Task: estimate the revPBE result for ordered Zr0.5Ti0.5N [R-3m].
Answer: cell volume per atom 11 Å^3/atom